Si2H6 adsorbed on the clean α-Al2O3(0001) surface, coverage 0.73 per nm², reacted: split into Si2H5 (on O) and H (on Al), 1 Si-H bond opened / ωB97M-V//r2SCAN+rVV10 (remark: not checked against measurements; other products may be lower) / reactive adsorption energy E_ads vs. gas-phase adsorbate (more negative = stronger binding) -1.39 eV
Si(nPr)Cl3 adsorbed on bare TiN(100), coverage 0.86 per nm², reacted: split into SiC3H7Cl2 (on Ti) and Cl (on Ti), 1 Si-Cl bond opened / r2SCAN+rVV10 (remark: this method missed its lab check; other products may be lower) / reactive adsorption energy E_ads vs. gas-phase adsorbate (more negative = stronger binding) -2.61 eV
BCl3 on GaN(0001) where each top Ga atom carries either OH (three in four) or H2O (one in four), coverage 0.95 per nm², reacted: split into BOHCl2 (with OH from the surface, unbound) and Cl (on Ga), 1 B-Cl bond opened / HSE06-D3//r2SCAN+rVV10 (remark: not checked against measurements; the slab has an unscreened polarization field; the surface is metastable, as it has a lower form; other products may be lower) / reactive adsorption energy E_ads vs. gas-phase adsorbate (more negative = stronger binding) -2.00 eV
BCl3 on an unpassivated Ge(100) wafer surface, p(2×2) with buckled dimers, coverage 0.78 per nm², reacted: split into BCl2 (on Ge) and Cl (on Ge), 1 B-Cl bond opened / ωB97M-V//r2SCAN+rVV10 (remark: the same calculation in r2SCAN+rVV10 missed its lab check; other products may be lower) / reactive adsorption energy E_ads vs. gas-phase adsorbate (more negative = stronger binding) -1.61 eV
Si(100)-(2×1) with one OH and one H on each dimer (OH all on the same side of the row) and adsorbed ClF3, coverage 0.85 per nm², reacted: split into Cl (on Si) and 3 × F (on Si), 3 Cl-F bonds opened / ωB97M-V//r2SCAN+rVV10 (remark: not checked against measurements; other products may be lower) / reactive adsorption energy E_ads vs. gas-phase adsorbate (more negative = stronger binding) -11.75 eV
hexafluoroacetylacetone (enol) adsorbed on bare Cu2O(111), coverage 0.81 per nm², reacted: split into C5HO2F6 (on Cu) and H (on O), 1 O-H bond opened / r2SCAN+rVV10 (remark: not checked against measurements; other products may be lower) / reactive adsorption energy E_ads vs. gas-phase adsorbate (more negative = stronger binding) -1.76 eV
O2 adsorbed at the bare (0001) face of β-Si3N4, coverage 0.67 per nm², reacted: split into O (on N and Si) and O (on Si), 1 O-O bond opened / RPBE-D3//r2SCAN+rVV10 (remark: not checked against measurements; the surface is metastable, as it has a lower form; other products may be lower) / reactive adsorption energy E_ads vs. gas-phase adsorbate (more negative = stronger binding) -2.14 eV
SiH3(NMe2) adsorbed on hydroxylated wurtzite ZnO(10-10), with 3.0 terminal OH, 3.0 bridging OH and 3.0 H2O per nm², coverage 0.75 per nm², reacted: SiC2H10N (with H from the surface, on O) / rev-vdW-DF2//r2SCAN+rVV10 (remark: not checked against measurements; other products may be lower) / reactive adsorption energy E_ads vs. gas-phase adsorbate (more negative = stronger binding) -0.65 eV